The H–Ca complex (H_i–Ca_Al) in sapphire (aluminum(III) oxide) (charge -1, spin 1/2, about C1 symmetry, nucleus: O with 4 Al at 1.86 to 1.98 Å and 1 H at 2.06 Å, 2.06 Å from the atom with the most spin, the higher in isotropic coupling's size of 2 such) was studied in HSE06 hybrid DFT (remark: this charge is never the stable one), where its oxygen-17 hyperfine interaction tensor eigenvalue closest to zero equals -28.2 MHz, its ¹⁷O A-tensor eigenvalue of intermediate magnitude equals -28.3 MHz, its oxygen-17 hyperfine interaction tensor eigenvalue farthest from zero equals -54.4 MHz and its core spin-polarisation contribution to A_iso(¹⁷O) equals 6.38 MHz.
Within PBEsol on HSE06 geometries, the Cl–C complex (ClO–CO) in m-zirconium(IV) oxide (charge -2, spin 1/2, on the O site with 4 Zr at a mean 2.21 Å and the O site with 3 Zr at a mean 2.09 Å, about C1 symmetry, nucleus: Zr with 7 O at 2.02 to 2.31 Å, 3.27 Å from the atom with the most spin) is found to have a spin density integrated over the atom's Voronoi cell of 0.026 electrons.